Simulation summary

compound & case & theory & remark & result \\
\hline
bare Si0.5Ge0.5(100), with buckled dimers (p(2×2)) & etch step CCl4(g) → CCl2 (near the surface, with no covalent bond to it) + Cl (on 1 Ge) + Cl (on 1 Si) (CCl4 breaking its C-Cl bond), simulation box with 1.22 nm² in-plane area & r2SCAN+rVV10 & not checked against measurements; one random arrangement of the alloy & E$_{ads}$ of the reactant (negative if bound) -0.49 eV; relative energy of the product (separated reactants = 0) -1.78 eV \\
CH$_{3}$C adlayer on the Al-terminated γ-TiAl(110) surface & slab area 1.37 × 10⁻¹⁴ cm² per cell & rev-vdW-DF2 & - & Φ(θ = 5.8 nm⁻²) 3.53 eV; average net Bader charge on each adsorbate at 5.8 nm^-2 -1.75 e; Φ(θ = 7.3 nm⁻²) 3.43 eV; average net Bader charge on each adsorbate at 7.3 nm^-2 -1.72 e \\